First-principles data

Within HSE06, the (010) facet of InAlTe3 in P2_1/c (12.2-Å-thick slab) is found to have a theoretical band gap of 1.60 eV.
Within HSE06, LaSnO2Br in Fmm2 is found to have a theoretical band gap of 3.07 eV.
Within HSE06, the (0001) facet of Ti4Al3 in P6_3/m (6.7-Å-thick slab) is found to have a theoretical band gap of 0.00 eV.
Within HSE06+D3(BJ), Ti3VTe8 in R-3m is found to have a theoretical band gap of 0.00 eV.